Computed values

amorphous Ga-Zn-O with Ga:Zn = 2:1, O atom (neighbours Ga at 1.79 Å (which has 4 O), Ga at 1.82 Å (4 O), Zn at 2.10 Å (5 O); 3.01 Å from the defect) at an O vacancy (charge +2; the missing O was bonded to 3 Ga; nearest metals Ga at 2.0 Å, Ga at 2.5 Å, Ga at 3.1 Å, Ga at 3.5 Å and Ga at 3.5 Å), broadened by 1 eV, energy scale aligned to the experimental peak of ZnO by r2SCAN with a full core hole (remark: not checked against measurements; a learned potential made the glass) -> σ_peak (O K-edge absorption, 1st of 3 peaks) 0.96 Mb, X-ray absorption cross-section σ at the 2nd of 3 O K-edge peaks 0.88 Mb, O K-edge XAS peak height (absolute cross section, 3rd of 3 peaks) 0.34 Mb
amorphous phase of In-Ga-Zn-O with 2:1:3 cation stoichiometry, O atom (neighbours Zn at 1.94 Å (which has 4 O), In at 2.04 Å (5 O), In at 2.05 Å (5 O); 3.08 Å from the defect) at an O vacancy (charge 0; the missing O was bonded to 2 In and 1 Zn; nearest metals Zn at 1.7 Å, In at 1.9 Å, In at 2.1 Å, In at 3.3 Å and Zn at 3.5 Å), broadened by 1 eV, energy scale aligned to the experimental peak of ZnO by r2SCAN with half a core hole (remark: not checked against measurements; a learned potential made the glass; it may ionize in a larger cell) -> σ_peak (O K-edge absorption, 1st of 3 peaks) 0.67 Mb, X-ray absorption cross-section σ at the 2nd of 3 O K-edge peaks 0.63 Mb, O K-edge XAS peak height (absolute cross section, 3rd of 3 peaks) 1.05 Mb
amorphous In-Ga-O with In:Ga = 1:5, O atom (neighbours Ga at 1.85 Å (which has 4 O), Ga at 1.92 Å (5 O), Ga at 1.94 Å (4 O)), pristine, quenched model 2, 1 eV broadening, energies calibrated against the measured ZnO peak by LAK with a full core hole on r2SCAN geometries (remark: not checked against measurements; a learned potential made the glass) -> σ_peak (O K-edge absorption, 1st of 3 peaks) 1.50 Mb, X-ray absorption cross-section σ at the 2nd of 3 O K-edge peaks 0.51 Mb, O K-edge XAS peak height (absolute cross section, 3rd of 3 peaks) 0.53 Mb
amorphous Ga-Zn-O with Ga:Zn = 1:1, O atom (of a hydroxyl; neighbours Ga at 1.85 Å (which has 4 O), Ga at 1.88 Å (4 O); H at 1.028 Å; 1.03 Å from the defect) at interstitial H (charge +1; as a hydroxyl; nearest metals Ga at 2.4 Å, Ga at 2.5 Å, Ga at 2.5 Å, Zn at 2.6 Å and Zn at 2.7 Å), broadened by 1 eV, energy scale aligned to the experimental peak of ZnO by r2SCAN with half a core hole (remark: not checked against measurements; a learned potential made the glass) -> σ_peak (O K-edge absorption, 1st of 2 peaks) 0.90 Mb, X-ray absorption cross-section σ at the 2nd of 2 O K-edge peaks 1.85 Mb
amorphous phase of In-Ga-Zn-O with 2:1:1 cation stoichiometry, O atom (neighbours In at 2.04 Å (which has 4 O), In at 2.16 Å (5 O), In at 2.17 Å (6 O)), pristine, quenched model 7, 1 eV broadening, energies calibrated against the measured ZnO peak by r2SCAN with a full core hole (remark: not checked against measurements; a learned potential made the glass) -> σ_peak (O K-edge absorption, 1st of 4 peaks) 0.82 Mb, X-ray absorption cross-section σ at the 2nd of 4 O K-edge peaks 0.76 Mb, O K-edge XAS peak height (absolute cross section, 3rd of 4 peaks) 0.51 Mb, photoabsorption cross-section σ at O K-edge peak 4 of 4 0.45 Mb
amorphous In-Zn-O with In:Zn = 5:1, O atom (neighbours Zn at 1.92 Å (which has 4 O), In at 2.05 Å (5 O), In at 2.12 Å (5 O); 2.47 Å from the defect) at an O vacancy (charge +2; the missing O was bonded to 3 In; nearest metals In at 2.2 Å, In at 2.4 Å, In at 2.7 Å, Zn at 2.9 Å and In at 3.4 Å), broadened by 1 eV, energy scale aligned to the experimental peak of ZnO by r2SCAN with half a core hole (remark: not checked against measurements; a learned potential made the glass) -> σ_peak (O K-edge absorption, 1st of 3 peaks) 0.98 Mb, X-ray absorption cross-section σ at the 2nd of 3 O K-edge peaks 0.60 Mb, O K-edge XAS peak height (absolute cross section, 3rd of 3 peaks) 0.61 Mb
InGaZnO4 in a low-density amorphous state at 4.75 g/cm³, O atom (neighbours Zn at 1.90 Å (which has 3 O), In at 2.10 Å (5 O), In at 2.10 Å (6 O)), pristine, quenched model 6, 1 eV broadening, energies calibrated against the measured ZnO peak by r2SCAN with a full core hole (remark: not checked against measurements; a learned potential made the glass) -> σ_peak (O K-edge absorption, 1st of 4 peaks) 1.42 Mb, X-ray absorption cross-section σ at the 2nd of 4 O K-edge peaks 0.50 Mb, O K-edge XAS peak height (absolute cross section, 3rd of 4 peaks) 0.57 Mb, photoabsorption cross-section σ at O K-edge peak 4 of 4 0.50 Mb
amorphous phase of In-Ga-Zn-O with 3:2:1 cation stoichiometry, O atom (neighbours Ga at 1.83 Å (which has 4 O), In at 2.07 Å (5 O), In at 2.17 Å (6 O)), pristine, quenched model 1, 1 eV broadening, energies calibrated against the measured ZnO peak by r2SCAN with half a core hole (remark: not checked against measurements; a learned potential made the glass) -> σ_peak (O K-edge absorption, 1st of 3 peaks) 1.17 Mb, X-ray absorption cross-section σ at the 2nd of 3 O K-edge peaks 0.88 Mb, O K-edge XAS peak height (absolute cross section, 3rd of 3 peaks) 0.65 Mb
amorphous In-Ga-O with In:Ga = 3:1, O atom (neighbours Ga at 1.84 Å (which has 4 O), In at 2.09 Å (5 O), In at 2.30 Å (6 O)), pristine, quenched model 8, 1 eV broadening, energies calibrated against the measured ZnO peak by r2SCAN with a full core hole (remark: not checked against measurements; a learned potential made the glass) -> σ_peak (O K-edge absorption, 1st of 3 peaks) 0.85 Mb, X-ray absorption cross-section σ at the 2nd of 3 O K-edge peaks 0.91 Mb, O K-edge XAS peak height (absolute cross section, 3rd of 3 peaks) 0.63 Mb
amorphous phase of In-Ga-Zn-O with 1:2:1 cation stoichiometry, O atom (neighbours Ga at 1.82 Å (which has 4 O), Ga at 1.84 Å (5 O), Ga at 2.08 Å (5 O)), pristine, quenched model 6, 1 eV broadening, energies calibrated against the measured ZnO peak by LAK with a full core hole on r2SCAN geometries (remark: not checked against measurements; a learned potential made the glass) -> σ_peak (O K-edge absorption, 1st of 2 peaks) 1.18 Mb, X-ray absorption cross-section σ at the 2nd of 2 O K-edge peaks 0.40 Mb
amorphous In-Ga-Zn oxide (In:Ga:Zn = 4:1:1), O atom (neighbours In at 2.06 Å (which has 6 O), In at 2.06 Å (5 O), In at 2.20 Å (6 O)), defect-free, quenched sample 5, 1 eV broadening, energy scale calibrated to ZnO's measured peak by LAK with a full core hole on r2SCAN geometries (remark: not checked against measurements; a learned potential made the glass) -> σ_peak (O K-edge absorption, 1st of 2 peaks) 1.03 Mb, X-ray absorption cross-section σ at the 2nd of 2 O K-edge peaks 0.87 Mb
amorphous In-Zn-O with In:Zn = 2:1, O atom (of a hydroxyl; neighbours Zn at 2.13 Å (which has 5 O), In at 2.17 Å (6 O), In at 2.27 Å (6 O); H at 0.978 Å; 0.98 Å from the defect) at interstitial H (charge +1; as a hydroxyl; nearest metals Zn at 2.4 Å, In at 2.5 Å, Zn at 2.5 Å, In at 2.9 Å and Zn at 3.1 Å), broadened by 1 eV, energy scale aligned to the experimental peak of ZnO by LAK with a full core hole on r2SCAN geometries (remark: not checked against measurements; a learned potential made the glass) -> σ_peak (O K-edge absorption, 1st of 3 peaks) 1.21 Mb, X-ray absorption cross-section σ at the 2nd of 3 O K-edge peaks 0.94 Mb, O K-edge XAS peak height (absolute cross section, 3rd of 3 peaks) 0.48 Mb